Calculated properties

hafnium oxide (HfO₂), (110)-oriented slab, roughly 11 Å in thickness, outermost O sites occupied by S / hybrid DFT (HSE06) / calculated minimum direct band gap 0.689 eV
Ga6P5As [P31m] / DFT (r2SCAN) / calculated minimum direct band gap 1.613 eV
ordered Cd₀.₆Zn₀.₄S [Imm2] / DFT (LDA) / calculated minimum direct band gap 1.264 eV
ordered Cd₀.₈Hg₀.₂Se₀.₂Te₀.₈ [Cm], (010) facet, 9.1 Å thin film / DFT (LDA) / calculated minimum direct band gap 1.288 eV
ordered In₀.₈Al₀.₂N [Cm] / DFT (r2SCAN) / calculated minimum direct band gap 0.448 eV
MgZnS2 [Pnma], (010) surface, 7.3 Å film / DFT (r2SCAN) (remark: doubtful: the cells may differ in a second way, such as a distortion that only some of them made, so their differences needn't come from the stated change) / calculated minimum direct band gap 3.407 eV
O1 S2 Sb2 [Cmc2₁], (110) facet, 3.7 Å thin film / vdW-DF-cx / calculated minimum direct band gap 1.652 eV
GaAl3P3As, (11-20) film, about 10 Å thick (on the ordered crystal's own axes) / DFT (r2SCAN) / calculated minimum direct band gap 2.124 eV
M'-YbTaO₄ / hybrid DFT (HSE06) (remark: 4f levels left out) / calculated minimum direct band gap 6.023 eV
cesium bismuth fluoride (CsBi₂F₇), (100)-oriented slab, roughly 7 angstroms thick, using the ordered phase's crystallographic axes, outermost fluorine atoms replaced by hydrogen / DFT (r2SCAN) / calculated minimum direct band gap 4.124 eV
ordered In₀.₅Ga₀.₅S₀.₅Se₀.₅ [P2/m] / HISS / calculated minimum direct band gap 2.659 eV / direction-averaged hole mass mh (harmonic mean) 0.529 m_e
AgIn2AsSe2 [I-4m2], (100) surface, 8.5 Å film / hybrid DFT (HSE06) / calculated minimum direct band gap 0.518 eV
As1 In3 S1 Se2 [Pmn2₁], (100) facet, 4.1 Å thin film / HISS / calculated minimum direct band gap 3.148 eV
ordered Mg₀.₅Hg₀.₅Se [Cm], (010) facet, 8.6 Å thin film / DFT (r2SCAN) / calculated minimum direct band gap 1.829 eV
Ca2GeP2 [Cmc21] / DFT-PBEsol (remark: doubtful: the gap is so narrow that the bands may be crossed or inverted) / calculated minimum direct band gap 0.669 eV
Cd2Zn3S2Te3 [R3m], (11-20) surface, 4.2 Å film / HISS / calculated minimum direct band gap 3.454 eV
As1 Ga4 N1 P2 [Cm], (010) facet, 9.3 Å thin film / HSE12 / calculated minimum direct band gap 2.187 eV
BaIn2Te4 [P4/nbm], (101) surface, 13.6 Å film / DFT (r2SCAN) / calculated minimum direct band gap 1.349 eV
zirconium tin sulfide (ZrSnS₄) [C2/c], 2D form, 2-layer stack / rev-vdW-DF2 / calculated minimum direct band gap 1.034 eV
ordered GeSe₀.₅Te₀.₅ [Pmc2₁], 2D form, 1 monolayer / hybrid DFT (HSE06) / calculated minimum direct band gap 1.266 eV
Mg3 S2 Se1 [Immm], (100) facet, 5.6 Å thin film / HSE12s / calculated minimum direct band gap 1.424 eV
H2 Li1 N1 [C2/c], 2D form, 3-layer stack / GW (G₀W₀@r2SCAN) (remark: doubtful) / calculated minimum direct band gap 5.852 eV
RbAgO2 [Cmcm], (100) surface, 11.6 Å film / DFT (r2SCAN) / calculated minimum direct band gap 1.126 eV
intermetallic TaIrZn₂ [I4̄m2] / r2SCAN+D3(BJ)+SOC / calculated minimum direct band gap 0.865 eV